When an O atom (neighbours Ga at 1.93 Å (which has 4 O), Zn at 1.99 Å (4 O), Ga at 2.06 Å (3 O), Ga at 2.19 Å (5 O); 3.43 Å from the defect) at an O vacancy holding one H (charge 0; as H on metal; the missing O was bonded to 2 Ga and 1 Zn; nearest metals Ga at 1.8 Å, Ga at 1.8 Å, Ga at 3.5 Å, Zn at 3.6 Å and Zn at 3.6 Å) in amorphous Ga-Zn-O with Ga:Zn = 1:1 is calculated with LAK on r2SCAN geometries (remark: not checked against measurements; a learned potential made the glass; this form is never the stable one in HSE06), the ¹⁷O a_iso is -110 MHz, the oxygen-17 principal hyperfine parameter A of smallest magnitude is -96.0 MHz, the principal ¹⁷O hyperfine coupling constant of intermediate magnitude is -96.0 MHz and the ¹⁷O hyperfine principal value (largest in magnitude) is -138 MHz.
We ran r2SCAN+rVV10 on the reaction Si-O + HF → Si-F + H-O of one molecule with one Si-O bond in glassy La₂Si₂O₇ (for the bond with the lowest-energy transition state found) (remark: barely checked against measurements; a learned potential made the glass; probably about 0.2 eV too low, to judge by coupled cluster on molecules; the search is unsure in glasses with a metal; the molecule may have easier ways to react; the attacked bond doesn't fully break; includes the molecule's move from another atom, where it may react more easily) and found that its E_a (from the molecule's lowest state next to the bond) is 0.02 eV.
When Zr on Al's site next to Zr on Al's site in wurtzite AlN in P63mc (charge -1, spin 1/2, about Cs symmetry, nucleus: Al with 4 N at 1.80 to 1.92 Å, 3.2 Å from the atom with the most spin, mean of 2 alike) is calculated with r2SCAN on HSE06 geometries, the e²qQ/h of ²⁷Al is -4.84 MHz and the spin-up minus spin-down electron count in the atom's Voronoi cell is 0.006 electrons.
We ran r²SCAN on an N vacancy with added 2 H near the interface of Si3N4 on the polar faces of GaN (5.1 Å into the amorphous Si3N4 from interface 1, the Ga face, (0001), of GaN against Si3N4) (remark: one site in one model; includes a wider rearrangement of the stack; the passivant doesn't stay bonded at the defect; not checked against measurements) and found that its passivation reaction energy relative to H₂ molecules, with the Fermi level at GaN midgap (negative if exothermic) is -0.85 eV.
We ran binary-encounter-Bethe (BEB) theory on G0W0 levels//ωB97X-D3(BJ) on gaseous V(OMe)4 (name: tetramethoxovanadium) (remark: not checked against measurements) and found that its rate coefficient for ionization by electron impact (Maxwell–Boltzmann distribution, k_BT_e = 2 eV) is 4.8e-16 m³/s, its rate coefficient for ionization by electron impact (Maxwell–Boltzmann distribution, k_BT_e = 3 eV) is 4e-15 m³/s, its rate coefficient for ionization by electron impact (Maxwell–Boltzmann distribution, k_BT_e = 5 eV) is 2.7e-14 m³/s and its rate coefficient for ionization by electron impact (Maxwell–Boltzmann distribution, k_BT_e = 10 eV) is 1.5e-13 m³/s.
When a single Sn atom adsorbed on Pt(111) is calculated with r2SCAN+rVV10 (remark: the program warned about an electronic state), the d_TS(ad–Pt), shortest, lowest-barrier hop is 2.57 Å, the adatom height at the transition state of the easiest hop, relative to the clean surface's outermost atom is 2.13 Å, the Bader charge at the transition state of the lowest-barrier hop is 0.82 e and the Hirshfeld spin moment (absolute value) of the diffusing adatom at the top of the lowest hopping barrier is 0.00 μ_B.
We ran HSE06 on r2SCAN geometries on an O atom (bonded to 2 Ga and 1 Zn; 1.95 Å from the defect) at an O vacancy holding two H (charge +2; as one H on metal and a hydroxyl; the missing O was bonded to 2 Ga and 1 Zn; nearest metals Ga at 1.8 Å, Ga at 1.9 Å, Zn at 2.6 Å, Zn at 3.2 Å and Ga at 3.4 Å) in In-Ga-Zn oxide (amorphous, 1:3:6 metal atomic ratio) (remark: such values missed their lab check; a learned potential made the glass) and found that its C_Q (e²qQ/h) of ¹⁷O is 3.65 MHz.
When the band of the antisymmetric N-H stretch of weakly hydrogen-bonded NH2 bonded to Si (one mode per cell) at the reacting site after the step N-H* + Ru(EtCp)(dmpd) → N-Ru(EtCp)* + Hdmpd (dmpd = 2,4-dimethylpentadienyl) on β-Si₃N₄(0001) with NH₂ and NH coverages of 6.0 and 6.0 nm⁻² (1.5 nm² surface cell) is calculated with GGA-PBEsol (remark: not checked against measurements; the product may have lower forms; rough, from few k-points), the absolute IR intensity A per cell (E ∥ surface, both directions summed) is 440 km/mol.
When an antipolar Pbca HfO₂ (100) slab in vacuum (6 cation layers) (reference cell for hkl: 10.0 × 5.2 × 5.0 Å, O → NH substitutions per face: 2 per 26 Å²) is calculated with one-shot HSE06 on r2SCAN+rVV10 orbitals and geometries (remark: not checked against measurements; the bare film is only metastable), the reaction energy relative to the bare film per O replaced by NH, with NH₃ consumed and H₂O released (negative if favorable) is 0.807 eV.
We ran HSE on Ca on Ga's site next to Hf on Ga's site in β-Ga2O3 in C2/m (charge +1, spin 1/2, on the Ga site with 6 O at a mean 2.00 Å and the Ga site with 6 O at a mean 2.00 Å, about C1 symmetry, nucleus: O with 3 Ga at 1.84 to 1.97 Å, 2.77 Å from the atom with the most spin) and found that its local p-channel spin population (PAW-sphere projection) is 0.060 electrons.
We ran r2SCAN molecular dynamics on the recoil ejection of Si2HF3 from the surface of hydrogen-terminated silicon (111) surface (one H per topmost atom) after uptake of 2.6 HF per square nanometer (15.97 eV center-of-mass recoil of Si₂HF₃ along the outward normal, with its Si atom 2.96 Å below the highest atom and 2 Si-Si bonds to the substrate, cell area 1.15 nm², T = 0 K, one trajectory) and found that its surface-normal KE of Si₂HF₃ at 10.3 fs is 15.28 eV, its surface-normal KE of Si₂HF₃ at 20.8 fs is 13.76 eV, its surface-normal KE of Si₂HF₃ at 31.3 fs is 12.12 eV, its surface-normal KE of Si₂HF₃ at 41.8 fs is 10.61 eV, its surface-normal KE of Si₂HF₃ at 55.3 fs is 9.13 eV and its surface-normal KE of Si₂HF₃ at 67.3 fs is 8.35 eV.
We ran PBE0-D3(BJ)/SMD//B3LYP-D4 on aqueous-phase Zr–O bond scission via O-attack of NH₂OH on the ZrO₂ model cluster Zr(OH)₃-OZr(OH)₃ (1 M etchant, 3 more waters treated explicitly, bond from the metal to the incoming group forms first) (remark: this method missed its lab check; the metal has fewer neighbors than in many solids, so may react far more easily than its film; the metal may hold too few waters; ωB97M-V's barriers on metals are below measured ones; forms with a further bridge, which can be much lower, were left out) and found that its Gibbs free energy barrier at 25 °C (largest rise from the reactants or any preceding minimum) is 44.1 kJ/mol and its lg(k/s⁻¹) per bond from Eyring theory at 25 °C and c(etchant) = 1 mol/L is 5.1.